GGA-PBEsol gives the LaY5Sb6 (010) surface (space group C2/m) (d_slab = 6.5 Å) a work function φ of 4.0 eV. HSEsol+SOC gives a slab model of the (100) surface of SrAg5In (t ≈ 7 Å, outermost Ag atoms replaced with Li) a work function φ of 2.8 eV. HSE predicts that the (110) surface of MoRhPt (space group I4mm) (9.7 Å film) has a work function φ of 4.8 eV. HSE predicts that a (0001) film of Sc3Rh2 (about 11 Å thick, with Hf for the outermost Sc) has a work function φ of 3.0 eV. r²SCAN gives the Ni3Sb (100) surface (space group I4/mmm) (d_slab = 9.2 Å) a work function φ of 4.7 eV. GGA-PBEsol gives the B19′ NiTi (100) surface (d_slab = 8.4 Å) a work function φ of 3.2 eV. vdW-DF3-opt1 predicts that the (11-20) surface of Cr2Mn (space group P-3m1) (9.8 Å film) has a work function φ of 5.1 eV. r²SCAN predicts that the (110) surface of ScHfIr2 (space group P4/mmm) (4.4 Å film) has a work function φ of 4.0 eV. r²SCAN+rVV10 predicts that the MgNi2Sb (110) surface (space group Fm-3m) (d_slab = 6.5 Å) has a work function φ of 4.3 eV. GGA-PBEsol gives the HfRhPtIn (100) surface (space group I-4m2) (d_slab = 4.2 Å) a work function φ of 4.2 eV. HSE predicts that the (10-11) surface of Ta7V6 (space group R-3m) (12.9 Å film) has a work function φ of 4.1 eV. DFT-LDA gives the CaPtPdGa2 (100) surface (space group P4/nmm) (d_slab = 4.1 Å) a work function φ of 3.8 eV. GGA-PBEsol predicts that the (10-10) surface of Sc2Au3In (space group P-3m1) (4.1 Å film) has a work function φ of 3.9 eV. GGA-PBEsol predicts that the HfV2P (100) surface (space group Cmcm) (d_slab = 8.3 Å) has a work function φ of 3.6 eV. r²SCAN+SOC predicts that the V8Ru (110) surface (space group I4/mmm) (d_slab = 12.6 Å) has a work function φ of 4.9 eV. rMS-RPBEl predicts that the AlB2-type magnesium diboride (10-11) surface (space group P6/mmm) (d_slab = 12.7 Å) has a work function φ of 3.3 eV. HSE gives a slab model of the (110) surface of ScAuAg (t ≈ 7 Å, outermost Ag atoms replaced with Cu) a work function φ of 4.0 eV. DFT-LDA gives the Ba3SrPt3 (11-20) surface (space group R-3) (d_slab = 9.3 Å) a work function φ of 2.7 eV. HSE predicts that the Fe2IrRh6 (100) surface (space group C2/m) (d_slab = 12.4 Å) (remark: doubtful) has a work function φ of 4.9 eV. r²SCAN gives a (10-10) film of MgIn2As2 (about 10 Å thick (on the ordered crystal's own axes), with Tl for the outermost In) a work function φ of 4.4 eV. HSE gives the Zr3Te (110) surface (space group P4/mmm) (d_slab = 5.2 Å) a work function φ of 3.7 eV. HSE gives the W2Rh3Zn (110) surface (space group P4/mmm) (d_slab = 7.8 Å) a work function φ of 4.7 eV. r²SCAN+SOC predicts that the (10-10) surface of RuCu2Al6 (space group P-3m1) (10.5 Å film) has a work function φ of 4.5 eV. vdW-DF-C09 predicts that the (100) surface of Y2RuF2 (space group I4/mmm) (3.5 Å film) (remark: doubtful) has a work function φ of 2.5 eV. vdW-DF2 predicts that the Ca2Mg4Zn (0001) surface (space group R-3m) (d_slab = 7.4 Å) (remark: doubtful) has a work function φ of 3.7 eV. r²SCAN gives the Ta2Ru3 (110) surface (space group I4/mmm) (d_slab = 4.5 Å) a work function φ of 4.5 eV. DFT-LDA gives the Mg4Pt5Al (101) surface (space group P4/mmm) (d_slab = 8.6 Å) a work function φ of 4.1 eV. r²SCAN gives a slab model of the (110) surface of ordered MgZr0.5Ti0.5 (t ≈ 8 Å, outermost Mg atoms replaced with Li) (remark: doubtful: the cells may be in different spin or electronic states, so their differences needn't come from the stated change) a work function φ of 3.1 eV. GGA-PBEsol gives the Mg3Ir2Ag (110) surface (space group P4/mmm) (d_slab = 4.5 Å) a work function φ of 3.4 eV. GGA-PBEsol predicts that the VRu2Zn (110) surface (space group Fm-3m) (d_slab = 6.3 Å) has a work function φ of 4.8 eV. vdW-DF3-opt1 predicts that the (11-20) surface of NbMoRuC (space group P-6m2) (7.5 Å film) has a work function φ of 4.2 eV. r²SCAN predicts that the Ti4VN4 (001) surface (space group I4/m) (d_slab = 6.3 Å) has a work function φ of 2.9 eV.